Computed values

compound & symmetry & system & functional & remark & result \\
\hline
TiV8Mo3 & P3m1 & - & v2-sregTM & - & density of electronic states g(E) within roughly 0.4 eV on either side of the Fermi level 0.796 states/eV per atom \\
In2Ga2N3As & R3m & point defect Pb_In (4-fold site), 1 in every 8 substituted & r2SCAN+SOC & - & density of electronic states g(E) within roughly 0.4 eV on either side of the Fermi level 0.115 states/eV per atom \\
CeIrIn5 & P4/mmm & point defect Sn_In (12-fold site), 1 in every 20 substituted & HSE12 & - & density of electronic states g(E) within roughly 0.4 eV on either side of the Fermi level 0.296 states/eV per atom; electron spin polarization in an energy window around E_F -3.51 %; net spin magnetic moment per cell 3.765 μ_B; maximum site-projected spin moment 0.983 μ_B \\
NbWS3Se & P3m1 & neutral S vacancy (site 1 of 6), 48-atom cell & MS-PBEl & - & density of electronic states g(E) within roughly 0.4 eV on either side of the Fermi level 0.398 states/eV per atom \\
fluorite-type platinum dialuminide & Fm-3m & point defect Li_Pt, 1 in every 16 substituted & HSE06 & - & density of electronic states g(E) within roughly 0.4 eV on either side of the Fermi level 0.313 states/eV per atom \\
Sc6CoAg2 & Amm2 & - & r2SCAN+rVV10 & - & density of electronic states g(E) within roughly 0.4 eV on either side of the Fermi level 1.321 states/eV per atom \\
Hf2MoGa5 & I4/mmm & - & r2SCAN & - & density of electronic states g(E) within roughly 0.4 eV on either side of the Fermi level 0.460 states/eV per atom \\
SrRhPF & P4/nmm & point defect In_Rh, 1 in every 8 substituted & r2SCAN+SOC & - & density of electronic states g(E) within roughly 0.4 eV on either side of the Fermi level 0.350 states/eV per atom \\
ScPd14Zn & P4/mmm & neutral point defect V_Pd (site 5 of 5), 32-atom host supercell & r2SCAN & - & density of electronic states g(E) within roughly 0.4 eV on either side of the Fermi level 0.999 states/eV per atom \\
FeRh5Pt4 & P4/mmm & Ni substituting for Pt (site 2 of 2), 12.5% Ni & AM05 & not the ground state & density of electronic states g(E) within roughly 0.4 eV on either side of the Fermi level 1.490 states/eV per atom; electron spin polarization in an energy window around E_F 1.78 %; net spin magnetic moment per cell 5.694 μ_B; maximum site-projected spin moment 2.424 μ_B \\
TaS2 & R-3m & In substituting for Ta, 25% In & rVV10 & - & density of electronic states g(E) within roughly 0.4 eV on either side of the Fermi level 0.406 states/eV per atom \\
NbWS2Se2 & P3m1 & point defect I_Se (site 3 of 4), 1 in every 16 substituted & HSE06 & doubtful: the cells may differ in a second way, such as a distortion that only some of them made, so their differences needn't come from the stated change & density of electronic states g(E) within roughly 0.4 eV on either side of the Fermi level 0.238 states/eV per atom \\
Sc6PtSe5 & C2/m & - & r2SCAN & - & density of electronic states g(E) within roughly 0.4 eV on either side of the Fermi level 0.434 states/eV per atom \\
LaCu6Si2 & P4/mmm & Sb substituting for Si, 25% Sb & r2SCAN+SOC & - & density of electronic states g(E) within roughly 0.4 eV on either side of the Fermi level 0.349 states/eV per atom \\
Hf6Fe5Ni & C2/m & Zn substituting for Fe (site 2 of 3), 1 in 10 & r2SCAN & doubtful: the cells may be in different spin or electronic states, so their differences needn't come from the stated change & density of electronic states g(E) within roughly 0.4 eV on either side of the Fermi level 0.617 states/eV per atom; net spin magnetic moment per cell 4.958 μ_B \\
In2GaAs2Sb & P-3m1 & point defect Al_Ga, 1 in every 4 substituted & MS-B86bl & - & density of electronic states g(E) within roughly 0.4 eV on either side of the Fermi level 0.459 states/eV per atom \\
Ba2Au5Ge3 & P-4m2 & neutral point defect Ar_i, 30-atom host supercell & r2SCAN+SOC & - & density of electronic states g(E) within roughly 0.4 eV on either side of the Fermi level 0.318 states/eV per atom \\
rocksalt indium arsenide & - & point defect Ag_In, 1 in every 16 substituted & rev-vdW-DF2 & - & density of electronic states g(E) within roughly 0.4 eV on either side of the Fermi level 0.525 states/eV per atom \\
Ti5Rh3 & Im-3m & - & OFR2 & - & density of electronic states g(E) within roughly 0.4 eV on either side of the Fermi level 1.088 states/eV per atom \\
Ba3Cu3Si2 & R-3m & - & vdW-DF-cx & - & density of electronic states g(E) within roughly 0.4 eV on either side of the Fermi level 0.389 states/eV per atom \\
TcSi & P213 & - & AM05 & - & density of electronic states g(E) within roughly 0.4 eV on either side of the Fermi level 0.690 states/eV per atom \\
Hf2CSe & R3m & Zr substituting for Hf (site 1 of 2), 1 in 14 & r2SCAN & - & density of electronic states g(E) within roughly 0.4 eV on either side of the Fermi level 0.165 states/eV per atom \\
Sr5Pb3F & Fmmm & neutral point defect F_i, 36-atom host supercell & PBEsol & - & density of electronic states g(E) within roughly 0.4 eV on either side of the Fermi level 0.602 states/eV per atom \\
In15GeN12As4 & Fmm2 & - & TM & - & density of electronic states g(E) within roughly 0.4 eV on either side of the Fermi level 0.087 states/eV per atom \\
TaW3S5Te3 & Pm & point defect Br_S (site 2 of 5), 1 in every 10 substituted & optB88-vdW & - & density of electronic states g(E) within roughly 0.4 eV on either side of the Fermi level 0.308 states/eV per atom \\
LaYSbTe & R3m & neutral point defect V_Te, 28-atom host supercell & HISS & - & density of electronic states g(E) within roughly 0.4 eV on either side of the Fermi level 0.366 states/eV per atom \\
Sc3Zr & Pmmn & - & WC & - & density of electronic states g(E) within roughly 0.4 eV on either side of the Fermi level 1.562 states/eV per atom \\
K2MgCoH6 & P-3 & neutral Li interstitial, 30-atom cell & PBEsol+SOC & - & density of electronic states g(E) within roughly 0.4 eV on either side of the Fermi level 0.251 states/eV per atom \\
Ta3NbNi4Si4 & Pm & - & r2SCAN & - & density of electronic states g(E) within roughly 0.4 eV on either side of the Fermi level 0.551 states/eV per atom; Voigt–Reuss–Hill shear modulus 106.5 GPa; Young's modulus E in the Hill approximation 277.4 GPa; ΔE_mix vs. Pnma NbNiSi and Pnma TaNiSi -0.668 meV/atom; polycrystalline Poisson's ratio ν (Hill average) 0.302; polycrystalline longitudinal elastic wave velocity v_l 6.056 km/s \\
Mg3Zr2 & R-3m & point defect Cd_Mg (next to 9 Mg and 3 Zr), 16.7% Cd doping & LDA & - & density of electronic states g(E) within roughly 0.4 eV on either side of the Fermi level 0.743 states/eV per atom \\
Ca2MgCu3As4 & P-4m2 & Au substituting for Cu (4-fold site), 1 in 12 & AM05 & - & density of electronic states g(E) within roughly 0.4 eV on either side of the Fermi level 0.155 states/eV per atom \\
austenite (iron) & - & point defect Al_Fe, 1 in every 27 substituted & optB88-vdW & - & density of electronic states g(E) within roughly 0.4 eV on either side of the Fermi level 1.368 states/eV per atom; electron spin polarization in an energy window around E_F -38.08 %; net spin magnetic moment per cell 65.41 μ_B; maximum site-projected spin moment 2.561 μ_B \\